Computed values

Li2 Pt1 Sn1 in F4̄3m, cubic | r2SCAN+rVV10 | total magnetic moment per atom 0.00 μ_B/atom
N1 O1 Ti2 in I4₁/amd, tetragonal | DFT-r2SCAN | total magnetic moment per atom 0.00 μ_B/atom
NaWO3 in Pm-3m | r2SCAN+rVV10 | total magnetic moment per atom 0.00 μ_B/atom
RbPdF3 in R-3m | DFT-HSE06 | total magnetic moment per atom 0.20 μ_B/atom
Ba3MnAsF5 in P4/nmm | r2SCAN+U | total magnetic moment per atom 0.00 μ_B/atom
As1 Cs1 Mn1 in P4/nmm, tetragonal | DFT-PBE | total magnetic moment per atom 0.00 μ_B/atom
Br1 Rb3 Se1 in R3̄m, rhombohedral | DFT-r2SCAN | total magnetic moment per atom 0.00 μ_B/atom
PdSe6Br2 in P-1 | r2SCAN+rVV10 | total magnetic moment per atom 0.00 μ_B/atom
NaAuF2 in R-3m | DFT-r2SCAN | total magnetic moment per atom 0.00 μ_B/atom
Br6 Mo1 Rb3 in P6₃22, hexagonal | r2SCAN+rVV10 | total magnetic moment per atom 0.00 μ_B/atom
Mo1 Te3 in Imm2, orthorhombic | r2SCAN+D4 (remark: the magnetic order is undecided) | total magnetic moment per atom 0.00 μ_B/atom
Al1 Hf1 Ni1 in P6̄2m, hexagonal | DFT-PBE | total magnetic moment per atom 0.00 μ_B/atom